First-principles data

r²SCAN run on orthorhombic CuNiSc (Cmcm) finished: plasma frequency along the a axis = 4.7 eV, b-axis plasma energy = 3.8 eV, Drude plasma energy ħω_p in the c direction = 4.5 eV